{"formula": "KRbAl2Ge2O8", "sg": "P3", "xc": "MACE-MPA-0 (machine-learned potential)", "remark": "doubtful: the cell and its end members may not have kept one structure", "energy of mixing from RbAlGeO4 and KAlGeO4 in the P63 structure [meV/atom]": 1.002}